Compound & Space group & Case & Functional & Remark & Result \\
\hline
(111) Zr3Sn surface & Pm-3m, No. 221 & d_slab = 12.7 Å & HSE06 & - & average DOS within approximately ±0.2 eV of the Fermi level 0.819 states/eV per atom \\
InSbSe & Cm, No. 8 & two-dimensional (2D) nanosheet, layer number N = 1 & rev-vdW-DF2 & doubtful & ionisation energy 5.33 eV \\
rock-salt barium telluride & - & - & HSE06 & - & speed of sound (longitudinal, polycrystalline) 3.269 km s⁻¹; polycrystalline shear wave velocity 1.873 km s⁻¹; Debye temperature ΘD from the average sound velocity 175.9 K \\
Hf4AlC2Te & P-6m2, No. 187 & neutral Hf on the Al site, supercell size: 32 atoms & BLYP & - & average DOS within approximately ±0.4 eV of the Fermi level 0.412 states/eV per atom \\
ScZr2Zn3 & P4/mmm, No. 123 & - & SG4 & doubtful: it includes the strain energy of another functional's geometry & E_f -0.31 eV/atom \\
Ag3ZnAl6 & P-3m1, No. 164 & - & PBEsol & - & min. optical phonon freq. at Γ (imag. as negative) 26.57 cm^-1 \\
(110) Ta2Ni5 surface & Ibam, No. 72 & d_slab = 11.0 Å & EAM (force field) & - & E_surf 2.49 J/m^2 \\
(110) Rh3Cu4 surface & I4/mmm, No. 139 & d_slab = 9.4 Å & LDA & - & average DOS within approximately ±0.2 eV of the Fermi level 1.319 states/eV per atom \\
Ti3Zn3N & Fd-3m, No. 227 & - & HSE12s & - & average DOS within approximately ±0.4 eV of the Fermi level 0.526 states/eV per atom \\
Hf3Zr2C4N & R-3m, No. 166 & P on the N site, 1 in every 4 substituted & r2SCAN & - & lattice parameter along the a axis 3.314 Å; lattice constant c 40.55 Å; doped-site bond distance d_avg, averaged over the 6 nearest neighbours 2.480 Å; ΔV_atom/V_atom 2.488 % \\
SnGe5Se3Te3 & Cm, No. 8 & - & PET-OMat-S (machine-learned potential) & - & incompressibility 32 GPa \\
(010) Cs2Li3Br5 surface & C2/m, No. 12 & d_slab = 4.3 Å & MACE-MPA-0 (machine-learned potential) & - & E_surf 0.13 J/m^2 \\
(010) Sc2SbBi surface & Pbcm, No. 57 & d_slab = 3.6 Å & sX-LDA & doubtful: this k-mesh is coarse for a metal & CBM depth below vacuum 4.78 eV \\
(11-20) In5NP3As surface & R3m, No. 160 & d_slab = 4.1 Å & r2SCAN & - & E_surf 0.46 J/m^2 \\
W2Cu5Pt7Ni2 & I-42m, No. 121 & - & PBEsol & - & mass per unit volume 16.72 g/cc; nearest-neighbor distance averaged over all atoms 2.625 Å; lattice parameter along the a axis 5.350 Å; lattice constant c 15.05 Å; mean Pt–neighbor distance (12 nearest neighbors) 2.676 Å; mean Cu–neighbor distance (12 nearest neighbors) 2.663 Å \\
CoNiCu6 & P3m1 & - & PBEsol & - & average DOS within approximately ±0.2 eV of the Fermi level 0.624 states/eV per atom; spin polarization around the Fermi energy -26.68 %; G_VRH 65.79 GPa; Young's modulus E in the Hill approximation 176.2 GPa; c11 287.9 GPa; c12 161.8 GPa \\
Mg2VO4 & Fd-3m, No. 227 & Pd on the vanadium site, 1 in every 4 substituted & PBEsol & doubtful & substitution energy 6.25 eV \\
YCo2P2 & P-3m1, No. 164 & Bi on the P site, 1 in every 12 substituted & r2SCAN+SOC & - & average DOS within approximately ±0.4 eV of the Fermi level 0.654 states/eV per atom \\
TaNi2Te3 & - & Mn on the Ni site (9-fold site) in a sheet, 1 in every 12 substituted & WC & doubtful: it includes the strain energy of another functional's geometry & substitution energy 0.83 eV \\
(10-11) Ni4Zn surface & R-3m, No. 166 & d_slab = 6.5 Å & HSE06 & doubtful: the cells may be in different spin or electronic states, so their differences needn't come from the stated change & average DOS within approximately ±0.2 eV of the Fermi level 0.326 states/eV per atom; spin polarization around the Fermi energy -24.07 %; maximum local spin moment 1.110 μB \\
(110) cubic boron arsenide surface & F-43m, No. 216 & d_slab = 22.0 Å & LDA & doubtful: it includes the strain energy of another functional's geometry & E_surf 1.85 J/m^2 \\
RhPd2Cu9 & P4/mmm & neutral Cu vacancy (site 3 of 4), 48-atom cell & PBEsol & - & average DOS within approximately ±0.4 eV of the Fermi level 0.612 states/eV per atom \\
Ba4Sr8MgIn3 & I4mm, No. 107 & - & HSE06 & doubtful: it includes the strain energy of another functional's geometry & ΔE_mix vs. P4mm BaSr2Mg and P4mm BaSr2In -5.074 meV/atom \\
(110) CaMgLa2 surface & P4/mmm, No. 123 & d_slab = 5.7 Å & r2SCAN & - & nearest-neighbor distance averaged over all atoms 3.433 Å; film thickness (nucleus to nucleus) 3.999 Å; shortest interatomic distance 3.357 Å \\
NbCu2 & P63/mmc, No. 194 & neutral Cu on the Nb site, supercell size: 36 atoms, chemical potential limit: Cu-rich & r2SCAN+SOC & doubtful: it includes the strain energy of another functional's geometry & ΔEf 0.24 eV \\
Ca3Mg2Cu2P4 & P-3m1, No. 164 & neutral vacant P site (7-fold site), supercell size: 33 atoms & HSE06 & - & calculated largest spacing between adjacent energy levels near the Fermi level 0.639 eV; calculated HOMO-LUMO energy gap ΔEHL 0.000 eV \\
Ba2AuZn3 & Fmmm, No. 69 & neutral vacant Au site, supercell size: 36 atoms & PBEsol & - & average DOS within approximately ±0.4 eV of the Fermi level 0.698 states/eV per atom \\
LaAu2Zn2 & I4/mmm, No. 139 & - & PBEsol & - & E_f -0.55 eV/atom \\
TaSn3S2Se6 & P3m1, No. 156 & neutral vacant S site (next to 3 Ta), 36-atom supercell, referenced to the pure elements & r2SCAN+D3(BJ) & - & ΔEf 2.94 eV \\
PtTa2S2Se4 & C2/m, No. 12 & - & r2SCAN+D3(BJ) & - & lattice parameter along the a axis 12.36 Å; unit-cell parameter b 3.336 Å; lattice constant c 10.15 Å; mass per unit volume 8.193 g/cc; nearest-neighbor distance averaged over all atoms 2.455 Å; cell angle beta (conventional cell) 114.8 degrees \\
BaGa & I4/mmm & neutral C interstitial, 64-atom cell & r2SCAN & - & max. displacement of host atoms 0.151 Å \\
Ba6PtS5 & C2/m & - & PBEsol & without LO-TO splitting & highest optical phonon frequency at Γ 212 cm^-1 \\